First-principles data

Compound; Symmetry; Method; Result
Bi4V2O11; P2/c; r2SCAN; "electrons per atom (filled shells, Bi 6s) 1.8; band centre from the valence band top (filled shells, Bi 6s) -8.14 eV; electrons per atom (filled shells, Bi 6p) 1.3; band centre from the valence band top (filled shells, Bi 6p) -3.74 eV; electrons per atom (filled shells, V 3d) 2.9; band centre from the valence band top (filled shells, V 3d) -3.69 eV"
K4HgBi2; R-3m, rhombohedral; r2SCAN+rVV10; mean electron effective mass 0.22 electron masses
ScPd12Sn3; P4/mmm, tetragonal; r2SCAN; "permittivity at 633 nm (ε1) -4.8; permittivity at 633 nm (ε2) 32"
YNi9Cu2; P4/mbm, tetragonal; r2SCAN; formation energy -0.12 eV per atom